First-principles data

Compound  Space group  Functional  Remark  Result
tetragonal MgGaAlTe$_4$  #82  r2SCAN+rVV10  -  max. phonon frequency 332 1/cm; frequency of the uppermost LO branch as q → 0 332 1/cm; average phonon frequency 153 1/cm; Θ$_D$ from the first moment of the phonon DOS 294 K; width of the largest phonon bandgap 52 1/cm; energy of zero-point lattice vibrations 28.5 meV/atom
orthorhombic Sr$_4$Ti$_4$O$_{11}$  #38  r2SCAN+U  has imaginary modes; may be too low, without LO-TO splitting  max. phonon frequency 736 1/cm
orthorhombic BiZnInS$_4$  #74  DFT-r2SCAN  -  max. phonon frequency 339 1/cm; average phonon frequency 173 1/cm; Θ$_D$ from the first moment of the phonon DOS 333 K; width of the largest phonon bandgap 0 1/cm; energy of zero-point lattice vibrations 32.2 meV/atom; mass-specific isochoric heat capacity at 298 K 0.315 J g⁻¹ K⁻¹
Bi4MnS7  C2/m  DFT-r2SCAN  -  max. phonon frequency 306 1/cm; frequency of the uppermost LO branch as q → 0 305 1/cm; average phonon frequency 150 1/cm; Θ$_D$ from the first moment of the phonon DOS 288 K; width of the largest phonon bandgap 0 1/cm; energy of zero-point lattice vibrations 27.9 meV/atom